DFT results

[r²SCAN+rVV10] SrLa2SnN (P4/mmm): ρλ figure of merit along the worst transport axis = 27.7 ×10⁻¹⁶ Ω m²
[r2SCAN meta-GGA] Ag4AuGa (Amm2): enthalpy of formation = -0.02 eV per atom
[r2SCAN meta-GGA] Pd3Ag7 (C2/m): average volume per atom = 16.5 Å^3/atom
[r2SCAN meta-GGA] La2Ge (P-62m) (remark: metallic, and in good metals electrons carry most of the heat): B/G = 2.20, P-wave velocity V_P = 3.50 km s⁻¹, transverse sound velocity = 1.86 km s⁻¹, average sound velocity = 2.08 km s⁻¹, T_D = 197 K, κ_ph,min = 0.41 W/m·K
[r2SCAN meta-GGA] Na2TiSnF8 (Cmmm): fluorine 2p occupation number per atom = 5.6, occupied F 2p band center relative to the valence band maximum = -4.54 eV
[r2SCAN meta-GGA] Nb6RhPd (I4/mmm): optical absorption per unit volume of a small spherical particle in water between 400 and 700 nm = 11 μm²/μm³, optical absorption per unit volume of a small spherical particle in water between 700 and 1350 nm = 2.8 μm²/μm³
[r²SCAN+U+rVV10] Cs2MgCrBr6 (C2/m): average volume per atom = 31.4 Å^3/atom
[r2SCAN meta-GGA] Sc6P2N (P21/c): optical absorption per unit volume of a small spherical particle in water between 400 and 700 nm = 19 μm²/μm³, optical absorption per unit volume of a small spherical particle in water between 700 and 1350 nm = 7.9 μm²/μm³
[r²SCAN+U] Ac2MoSbO8 (P-1): conduction-band effective mass at 4° to the b direction = 2.7 m_0, electron effective mass at 3° from [10−1] = 15 m_0
[r2SCAN meta-GGA] Ca2Mg4Zn3 (C2/m): Ca-site V_zz = 1.04 ×10²¹ V/m², calcium electric field gradient (EFG) asymmetry parameter = 0.10, magnitude of e²qQ/h at the Ca site = 1.03 MHz, position of the highest-frequency peak in the calcium NQR spectrum = 0.220 MHz
[r2SCAN meta-GGA] La2P3N7 (C2/c): [101] hole mass = 1.5 m_0, [10−1] hole mass = 2.5 m_0, m_h* (∥ b) = 4.8 m_0
[r2SCAN meta-GGA] YCo2Ga (Pmma): g(E_F) = 0.62 per eV per atom